Simulation summary

| formula | system | method | remark | surface binding energy of the adsorbate, E_b (negative if bound) [eV] |
|---|---|---|---|---|
| CH₃CH₂I on the hfac-covered Ru(0001) surface (1.3 hfac nm⁻²) | 1.59 nm² cell, hfac: hexafluoroacetylacetonate | rev-vdW-DF2 | this method missed its lab check on clean surfaces | -1.73 |